With DFT-r2SCAN, we obtain for a magnesium-for-aluminum substitution in theta-Al2O3 an ε(0/-1) − Ev of 0.24 eV. Measurements on Al2O3 (phase not stated) find a defect level above the valence band of 0.7 eV (for Mg, acceptor, Al site, hole emission energy, thermal annealing kinetics). Calculations on a magnesium-for-indium substitution in InO4Sb (P21/c) with DFT-HSE06 (remark: further charges may be stable) yield an ε(0/-1) − Ev of 0.69 eV and an Ec − ε(0/-1) of 2.05 eV. With r2SCAN with HSE06 band edges, we obtain for a sodium-for-lithium substitution in Li2O (Pnma) (Wyck. 4c, x/a = 0.01, y/b = 0.25, z/c = 0.16) an ε(+1/0) − Ev of 0.88 eV and an Ec − ε(+1/0) of 6.61 eV. With DFT-HSE06, we obtain for the complex formed by a nitrogen-for-oxygen substitution and a carbon-for-oxygen substitution in α-quartz O2Si (remark: C_O–N_O(-1) has rearranged away from the named sites; C_O–N_O(-1) may not be converged) an ε(0/-1) − Ev of 5.25 eV and an Ec − ε(0/-1) of 2.54 eV. With r2SCAN with HSE06 band edges, we obtain for a lithium-for-calcium substitution in Ca2CuP3Zn2 (P63/mmc) an ε(0/-1) − Ev of 0.02 eV and an Ec − ε(0/-1) of 0.87 eV. Calculations on a fluorine-for-oxygen substitution in GeO6Si2 (C2/c) (crystallographic site 8f, atomic coordinates (0.11, 0.12, 0.55)) with DFT-HSE06 yield an ε(+1/0) − Ev of 4.06 eV, an Ec − ε(+1/0) of 2.57 eV, an ε(0/-1) − Ev of 4.40 eV and an Ec − ε(0/-1) of 2.23 eV. Calculations on a silicon-for-nitrogen substitution in CrN3Sr2 (P-1) (Wyckoff site 2i, x = 0.31, y = 0.92, z = 0.49) with r2SCAN with HSE06 band edges yield an ε(+1/0) − Ev of 0.58 eV, an Ec − ε(+1/0) of 1.37 eV, an ε(0/-1) − Ev of 1.23 eV and an Ec − ε(0/-1) of 0.73 eV. With DFT-r2SCAN, we obtain for the complex formed by an oxygen-site vacancy and a magnesium-for-hafnium substitution in ordered Hf0.5Zr0.5O2 (Pc) (ordered alloy) an ε(0/-1) − Ev of 3.61 eV, an ε(-1/-2) − Ev of 3.72 eV and an ε(-2/-4) − Ev of 4.67 eV. Calculations on a selenium-site vacancy in Cd4S2SeTe (I-42m) with DFT-HSE06 (remark: further charges may be stable) yield an ε(+2/0) − Ev of 1.03 eV and an Ec − ε(+2/0) of 0.57 eV. With DFT-HSE06, we obtain for a magnesium-for-indium substitution in Cu3GaIn2Se6 (C2) (site at 0 0.5 0, multiplicity 2, Wyckoff letter a) an ε(0/-1) − Ev of 0.04 eV and an Ec − ε(0/-1) of 0.91 eV. With DFT-HSE06, we obtain for V on Tm's site in RbTmO2 (R-3m) (remark: 4f levels left out) an ε(+2/+1) − Ev of 1.51 eV, an Ec − ε(+2/+1) of 3.65 eV, an ε(+1/0) − Ev of 2.51 eV, an Ec − ε(+1/0) of 2.65 eV, an ε(0/-1) − Ev of 3.79 eV and an Ec − ε(0/-1) of 1.37 eV. With DFT-HSE06, we obtain for Cl on O's site in Y2O2Te (I4/mmm) an ε(+1/0) − Ev of 1.60 eV and an Ec − ε(+1/0) of 0.05 eV. With PBE0, we obtain for the complex formed by a magnesium-site vacancy and a nitrogen-for-oxygen substitution in MgO (Fm-3m) (remark: N_O–v_Mg can rearrange into a lower defect) an ε(+1/-1) − Ev of 2.39 eV, an ε(-1/-2) − Ev of 2.64 eV and an ε(-2/-3) − Ev of 4.77 eV. With DFT-HSE06, we obtain for a nitrogen-for-oxygen substitution in Bi10O24Se3 (C2) (Wyck. 4c, x/a = 0.17, y/b = 0.74, z/c = 0.97) an ε(+1/0) − Ev of 1.03 eV, an Ec − ε(+1/0) of 2.88 eV, an ε(0/-1) − Ev of 1.14 eV and an Ec − ε(0/-1) of 2.77 eV. Calculations on Ti vacancy in hexagonal BaTiO3 (P63/mmc) (site 4f at 1/3 2/3 0.65) with DFT-HSE06 (remark: further charges may be stable; The perfect crystal gains by a distortion that a defect or a carrier set off in another calculation, so it is probably unstable at 0 K, and these numbers are for the undistorted form) yield an ε(+2/+1) − Ev of 0.49 eV, an Ec − ε(+2/+1) of 2.82 eV, an ε(+1/0) − Ev of 0.63 eV, an Ec − ε(+1/0) of 2.69 eV, an ε(0/-4) − Ev of 1.08 eV and an Ec − ε(0/-4) of 2.24 eV. With DFT-HSE06, we obtain for interstitial gallium in chalcopyrite In0.5Ga0.5P (I-42d) (remark: further charges may be stable) an ε(+3/+2) − Ev of 0.29 eV, an Ec − ε(+3/+2) of 1.68 eV, an ε(+2/+1) − Ev of 0.60 eV, an Ec − ε(+2/+1) of 1.36 eV, an ε(+1/0) − Ev of 1.95 eV and an Ec − ε(+1/0) of 0.01 eV. With r2SCAN with HSE06 band edges, we obtain for a fluorine-for-oxygen substitution in Na3O6Rb2Re (C2/m) (Wyckoff site 4i, x = 0.3, y = 0, z = 0.67) (remark: further charges may be stable) an ε(+1/0) − Ev of 2.18 eV and an Ec − ε(+1/0) of 1.36 eV. Calculations on Al on Sn's site in ZnSnF6 (R-3) with DFT-HSE06 (remark: further charges may be stable) yield an ε(0/-1) − Ev of 1.30 eV and an Ec − ε(0/-1) of 5.06 eV. Calculations on hydrogen in an interstitial position in Ba2FO3Sc (I4mm) with r2SCAN with HSE06 band edges yield an ε(+1/-1) − Ev of 2.90 eV and an Ec − ε(+1/-1) of 2.14 eV. With DFT-HSE06, we obtain for interstitial Hg in MgHg2S3 (Imm2) (remark: further charges may be stable) an ε(+2/+1) − Ev of 1.50 eV, an Ec − ε(+2/+1) of 0.04 eV, an ε(+1/0) − Ev of 1.53 eV and an Ec − ε(+1/0) of 0.01 eV. Calculations on a nitrogen-for-selenium substitution in AsIn3Se6 (P-1) (Wyckoff site 2i, x = 0.29, y = 0.34, z = 0.86) with DFT-HSE06 (remark: further charges may be stable) yield an ε(+1/0) − Ev of 0.09 eV, an Ec − ε(+1/0) of 1.32 eV, an ε(0/-1) − Ev of 0.16 eV and an Ec − ε(0/-1) of 1.26 eV. Calculations on O on Te's site in wurtzite BeTe (P63mc) with DFT-HSE06 yield an ε(0/-2) − Ev of 1.72 eV and an Ec − ε(0/-2) of 1.20 eV. With r2SCAN+rVV10 with HSE06 band edges, we obtain for a bromine-for-selenium substitution in BeCd4Se5 (I-4) (Wyck. 2c, x/a = 0, y/b = 0.5, z/c = 0.25) an ε(+1/0) − Ev of 1.95 eV and an Ec − ε(+1/0) of 0.02 eV. With DFT-HSE06, we obtain for a nitrogen-for-sulfur substitution in ordered Hg0.25Cd0.75S (P-43m) (remark: further charges may be stable) an ε(+3/+2) − Ev of 0.23 eV, an Ec − ε(+3/+2) of 1.44 eV, an ε(+2/-1) − Ev of 0.61 eV and an Ec − ε(+2/-1) of 1.05 eV.